Computed values

1. AgPd₂Sr₅ (Fmmm), neutral Ag-on-Pd antisite defect (AgPd), 32-atom supercell: DFT-PBEsol (remark: doubtful: it relaxed to a cell whose proportions differ from the given one's by over 8%) density of states N(E) averaged over approximately E_F ± 0.4 eV 0.621 states/eV per atom
2. Cu₂MnO₅ (C2/m), neutral missing Cu atom (VCu) (4-fold site), pure-element reservoirs, 32-atom supercell: r2SCAN+rVV10 (remark: doubtful: it includes the strain energy of another functional's geometry) formation enthalpy 2.16 eV
3. Cr₃Si₄ (I4/mmm): mBEEF (remark: doubtful: it includes the strain energy of another functional's geometry) formation energy per atom -0.11 eV atom⁻¹
4. BaLaNiBiO6 (Cm), neutral Bi-on-La antisite, 40-atom cell, from the pure elements: DFT-PBEsol formation enthalpy 5.77 eV
5. Au₅In₂Sb₂ (P-3m1): PET-OMat-S (machine-learned potential) (remark: doubtful: it relaxed to a cell whose proportions differ from the given one's by over 8%) mean atomic volume 23.3 Å3/atom
6. Ru5Rh (R32), neutral C interstitial, 24-atom cell, Ru-rich: DFT-PBEsol formation enthalpy 1.93 eV
7. BaPdSr₃ (Pm-3m), neutral O interstitial defect (Oᵢ), 35-atom supercell: DFT (r2SCAN) greatest distance moved by any host atom 0.478 Å
8. Pd₂ScTi (P4/mmm): DFT (LDA) density of states N(E) averaged over approximately E_F ± 0.4 eV 1.171 states/eV per atom
9. C₂CoSc (P4/nmm): MACE-MPA-0 (machine-learned potential) formation energy per atom -0.39 eV atom⁻¹
10. iron metagermanate clinopyroxene, (110) slab, film 13.0 angstroms in thickness: hybrid DFT (HSE06) ionization energy 5.44 eV
11. OSc₃Sn (P4/mbm): hybrid DFT (HSE06) density of states N(E) averaged over approximately E_F ± 0.2 eV 0.420 states/eV per atom
12. Al₂As₂Sr (P6₃/mmc), (11-20) slab, film 8.0 angstroms in thickness: PBEsol+D3(BJ) ionization energy 3.27 eV
13. Fr₂Se₃ (Cmc2₁): PET-MAD-S 1.6 (machine-learned potential) formation energy per atom -0.93 eV atom⁻¹
14. Mn3B2O6 (Pnnm), F substituting for O (site 2 of 2), 1 in 24: DFT (r2SCAN) (remark: not the ground state) net magnetic moment of the simulation cell (spin only) 59 μB, maximum local spin moment 4.409 μB
15. Ag6Sn5 (C2/m), neutral Sn vacancy (4-fold site), 33-atom cell, Ag-rich: PET-OMAD-S (machine-learned potential) formation enthalpy 0.75 eV
16. AgIn₄ (I4/m), (001) slab, film 7.3 angstroms in thickness: HISS (remark: doubtful: it includes the strain energy of another functional's geometry) surface energy per unit area 0.35 J m-2
17. Ca₂CuIrN (P4/mmm), neutral missing Ir atom (VIr), pure-element reservoirs, 30-atom supercell: DFT (r2SCAN) formation enthalpy 2.41 eV
18. C₃N₃Ti₅V (Pm), O incorporated on the N sublattice (O(N)) (next to 5 Ti and 1 V), substituted fraction x = 1/6: DFT (r2SCAN) density of states N(E) averaged over approximately E_F ± 0.4 eV 0.361 states/eV per atom
19. Al₂As₃In (P1), neutral Al-on-In antisite defect (AlIn) (site 2 of 2), 24-atom supercell: DFT (r2SCAN) computed largest spacing between adjacent energy levels near the Fermi level 1.618 eV, computed energy of the lowest unoccupied state relative to the highest occupied state 1.618 eV
20. Ge₃NiPt₅ (Amm2), (010) slab, film 17.3 angstroms in thickness: TASK work function φ 4.77 eV
21. yttrium selenide fluoride (P6₃/mmc), (11-20) slab, film 3.9 angstroms in thickness: hybrid DFT (HSE06) computed smallest direct gap 2.394 eV
22. Al₃NP₂ (P3m1), neutral missing N atom (VN) (4-fold site), 36-atom supercell: DFT (r2SCAN) net magnetic moment of the simulation cell (spin only) 1.001 μB, maximum local spin moment 0.054 μB
23. LaPTe (Pnma), (010) surface, 8.0 Å film: DFT-PBEsol surface energy per unit area 0.80 J m-2
24. Al₆La₂Pd (P-3m1), (10-10) slab, film 21.0 angstroms in thickness: DFT (r2SCAN) work function φ 3.02 eV